[a calculation of the electrons' pair interaction (RPA screening on LDA's bands, with Morel-Anderson retardation)] BaNi2P2 (I4/mmm): renormalized Coulomb parameter μ* at a phonon frequency of 25 meV = 0.11